At the DFT (r2SCAN) level, the Cu2 Nb1 (10-11) surface (space group #191) (10.5-Å-thick slab) shows a γ_surf of 2.2 J m⁻². According to DFT (r2SCAN), Sc at the Pb position (Sc_Pb) in K₂PbO₃ (potassium plumbate) (space group #36) (1-in-6 replacement) has a substitution energy E_sub of -4.9 eV. According to DFT (PBEsol), Si at the Al position (Si_Al) (12-fold site) in Al4 Co1 (space group #139) (1-in-36 replacement) (remark: doubtful) has a substitution energy E_sub of 0.3 eV. At the PBEsol+DMFT level, Al1 Mn2 Si1 (space group #123) shows a max. long-lived d moment (PM state) of 1.052 Bohr magnetons, a maximum equal-time d-shell moment of 2.119 Bohr magnetons and an effective mass enhancement of 2.339. According to DFT (r2SCAN), Co substituting for Pd (4-fold site) in BaPd2P2 (space group Cmme) (1 in 12) (remark: doubtful: the cells may differ in a second way, such as a distortion that only some of them made, so their differences needn't come from the stated change) has a substitution energy E_sub of 0.6 eV. At the rSCAN level, K2CoF6 (space group Fm-3m) shows a largest local spin magnetic moment μ_spin of 3.449 Bohr magnetons. At the DFT (LDA) level, Sc at the Ta position (Sc_Ta) (site 1 of 2) in 4Hb-tantalum diselenide (space group #194) (1-in-16 replacement) (remark: doubtful: it includes the strain energy of another functional's geometry) shows a substitution energy E_sub of -1.7 eV. At the DFT (PBEsol) level, Ru1 Si2 Ta2 (space group #12) shows a near-Fermi-level density of states (DOS, window half-width ≈ 0.4 eV) of 0.465 states/eV per atom. According to HISS, the Bi1 Te4 Tl5 (110) surface (space group #12) (8.8-Å-thick slab) has an electron affinity χ of 3.4 eV. At the r²SCAN-L level, As substituting for Bi in SrAuBi (space group P63/mmc) (1 in 8) shows a computed HOMO-LUMO gap of 0.000 eV. According to DFT (PBEsol), the C1 Fe2 Ge2 La1 Y1 (010) surface (space group #8) (6.0-Å-thick slab) has a computed energy band gap of 0.0 eV. At the SevenNet-l3i5 (machine-learned potential) level, a neutral Ga vacancy (V_Ga) (site 3 of 4) in Al1 As3 Ga4 P2 (space group #1) (30-atom cell, μi = μi(pure element)) shows a defect formation energy of 2.7 eV. At the DFT (r2SCAN) level, Hg2 In1 Sb1 Sr1 (space group #12) shows a near-Fermi-level density of states (DOS, window half-width ≈ 0.4 eV) of 0.254 states/eV per atom. According to hybrid DFT (HSE06), the Au1 Ni1 Ta1 Ti1 (110) surface (space group #99) (6.7-Å-thick slab) (remark: doubtful: it includes the strain energy of another functional's geometry) has a γ_surf of 2.2 J m⁻². At the hybrid DFT (HSE06) level, the Mg2 Sc1 Y3 (101) surface (space group #123) (7.0-Å-thick slab) (remark: doubtful: the cells may differ in a second way, such as a distortion that only some of them made, so their differences needn't come from the stated change) shows a work function of 3.2 eV. According to DFT (PBEsol), the Co3 Mn3 Si2 (11-20) surface (space group #160) (7.9-Å-thick slab) (remark: doubtful: the cells may be in different spin or electronic states, so their differences needn't come from the stated change) has a work function of 4.9 eV. At the r²SCAN+rVV10 level, the Co4 Cu1 Se8 (001) surface (space group #216) (4.9-Å-thick slab) shows a near-Fermi-level density of states (DOS, window half-width ≈ 0.2 eV) of 0.848 states/eV per atom. According to MACE-MPA-0 (machine-learned potential), neutral Ru on the Ta site (Ru_Ta) (site 4 of 4) in Ru1 Ta15 (space group #221) (32-atom supercell, Ru-rich conditions) has a defect formation energy of -0.8 eV. According to DFT (LDA), a neutral Zn vacancy (V_Zn) (site 4 of 5) in Cd3 S5 Se3 Zn5 (space group #8) (periodic cell with 32 atoms) (remark: doubtful) has a net spin magnetisation per cell of 0.089 Bohr magnetons and a largest local spin magnetic moment μ_spin of 0.018 Bohr magnetons. At the rev-vdW-DF2 level, Ag1 Ca1 I1 Te1 (space group #12) shows a computed energy band gap of 1.8 eV. According to DSH, a neutral As-on-Al antisite in GaAlPAs (space group P3m1) (36-atom cell) has a computed largest Eg near the Fermi energy of 1.132 eV and a computed HOMO-LUMO gap of 1.132 eV. According to N12, Hg2 S1 Se2 Zn1 (space group #36) has a Debye temperature from elastic constants of 187.8 K. According to hybrid DFT (HSE06), a neutral Al vacancy (site 1 of 4) in Ti3Al7 (space group P-1) (30-atom cell, Al-rich) (remark: doubtful: it includes the strain energy of another functional's geometry) has a defect formation energy of 1.9 eV. At the HSE12s level, a (010)-oriented surface of TlI₃ (thallium triiodide) (space group #62) (12.4-Å-thick slab) (remark: doubtful: it includes the strain energy of another functional's geometry) shows a γ_surf of 0.0 J m⁻². At the PET-OMat-S (machine-learned potential) level, Al1 Cu1 Ga1 (space group #129) shows a softest optical mode frequency at q = 0 (negative if unstable) of 104.0 cm⁻¹. At the DFT (r2SCAN) level, a neutral Fr vacancy in FrRbMnF6 (space group F-43m) (36-atom cell, from the pure elements) shows a defect formation energy of 7.1 eV. According to r²SCAN+D4, the Cd3 Hg1 S3 Se1 (010) surface (space group #8) (6.3-Å-thick slab) has an ionization energy of 6.1 eV. According to DFT (LDA), Al2 Ir1 Rh3 W2 (space group #107) has a mean atomic volume of 14 Å³/atom. At the r²SCAN+D3(BJ) level, a neutral I-on-Te antisite (next to 1 Cr and 2 Te) in CrTe2I (space group C2/m) (24-atom cell, from the pure elements) shows a defect formation energy of 0.3 eV. According to DFT (PBEsol), the Bi1 Pt2 Y2 (100) surface (space group #127) (11.8-Å-thick slab) has a work function of 3.4 eV. According to DFT (r2SCAN), neutral Ca on the Mg site (Ca_Mg) (14-fold site) in Ca1 Cu6 Mg6 (space group #191) (periodic cell with 39 atoms) has an average outward breathing displacement of the defect's nearest neighbours of 0.087 Å and a displacement d_max of the most displaced host atom of 0.450 Å. At the DFT (PBEsol) level, CaNi2Ga2 (space group I4/mmm) shows a formation enthalpy of -0.4 eV atom⁻¹.